Simulation summary

1. CMo2Tc2 (space group R-3m): DFT (r2SCAN) calculated band-gap energy 0.00 eV
2. NbO7Sb3 (space group P-1): hybrid DFT (HSE06) calculated band-gap energy 3.14 eV
3. Ba3GeO4 (space group Pmn21): hybrid DFT (HSE06) calculated band-gap energy 3.50 eV
4. V3Ru5CuGe (space group Cm): DFT (r2SCAN) calculated band-gap energy 0.00 eV
5. NdCrSe3 (space group Pnma): hybrid DFT (HSE06) (remark: 4f levels left out) calculated band-gap energy 0.63 eV
6. F6K2Ni (space group P-3m1): hybrid DFT (HSE06) calculated band-gap energy 4.45 eV
7. Cd2SbAs (space group Pca21): hybrid DFT (HSE06) calculated band-gap energy 0.59 eV
8. C7Mo4Ti3 (space group R3m): DFT (r2SCAN) calculated band-gap energy 0.00 eV